Compound, Space group, Case, Method, Remark, Enthalpy of formation [eV per atom]
C₆H₁₀BrNPbS₂, #2, -, vdW-DF3-opt1, doubtful: it includes the strain energy of another functional's geometry, -0.2
scandium manganese titanium silicide (ScMnTiSi₂), #12, -, vdW-DF2, doubtful: it includes the strain energy of another functional's geometry, -0.4
tantalum cobalt nickel silicide (Ta₂CoNiSi₂), #166, -, PET-OMat-S (machine-learned potential), -, -0.1
Ir-Al compound IrAl₂, #225, -, DFT (LDA), -, -0.7
Ni-Al compound Ni₅Al₃, #156, moments aligned ferromagnetically, DFT (LDA), doubtful: it includes the strain energy of another functional's geometry, -0.1
lithium ruthenium oxide (Li₂RuO₃), #15, "C2 ordering, 56% unlike pairs", DFT-PBEsol, doubtful, -1.6
Mo-Ag compound Mo₅Ag₃, #12, -, DFT-PBEsol, -, 0.5
lutetium copper oxide (LuCuO₂), #166, -, DFT-PBEsol, -, -2.4
ZnCd₃S₃Te, #156, -, N12, -, -0.5
SnCl2F, I4/mmm, -, DFT-r2SCAN, -, -1.5
hafnium zirconium silicide (HfZrSi₂), #123, -, vdW-DF-C09, -, -0.7
ScNa₂AsSe₂S₂, #10, -, MS2, doubtful: it includes the strain energy of another functional's geometry, -1.2
C₁₀H₄Cl₂N₄Se₄, #14, -, vdW-DF2, doubtful: it includes the strain energy of another functional's geometry, 0.1
zirconium nickel silicide (Zr₂Ni₃Si₄), #164, -, SCAN, doubtful: it includes the strain energy of another functional's geometry, -0.4
magnesium silver tin sulfide (MgAg₂SnS₄), #121, -, DFT-r2SCAN, -, -0.7
Hg₅ZnS₂Te₄, #156, -, vdW-DF3-opt1, doubtful: it includes the strain energy of another functional's geometry, -0.1